Simulation summary

4H-SiC (P63mc) with a substitutional Ga concentration of 1.3×10²¹/cm³ (2.78% of C lattice sites) (periodic array of neutral dopants, site beside 4 Si (hexagonal), at the undoped r2SCAN lattice, site symmetry 3m, no spin-orbit coupling) was studied in r2SCAN (remark: not checked against measurements; another form is close in energy, and other methods may prefer it; the valence band edge is ill-defined), where its calculated mean energy of the majority-spin Ga p level in the gap (above the valence band edge) equals 0.71 eV, its calculated bottom of the majority-spin Ga p level in the gap (above the valence band edge) equals 0.12 eV, its calculated top of the majority-spin Ga p level in the gap (above the valence band edge) equals 1.28 eV, its in-gap Ga p-level filling (majority spin) equals 98 % and its share on Ga of the majority-spin Ga p level in the gap equals 30 %.
4H-SiC (P63mc) with Ga on 1.56% of the C sites (7.6×10²⁰ cm⁻³) (periodic array of neutral dopants, site beside 4 Si (hexagonal), at the undoped r2SCAN lattice, site symmetry 3m, no spin-orbit coupling) was studied in r2SCAN (remark: not checked against measurements; another form is close in energy, and other methods may prefer it), where its calculated mean energy of the majority-spin Ga p level in the gap (above the valence band edge) equals 0.80 eV, its calculated bottom of the majority-spin Ga p level in the gap (above the valence band edge) equals 0.56 eV, its calculated top of the majority-spin Ga p level in the gap (above the valence band edge) equals 1.05 eV, its in-gap Ga p-level filling (majority spin) equals 100 % and its share on Ga of the majority-spin Ga p level in the gap equals 29 %.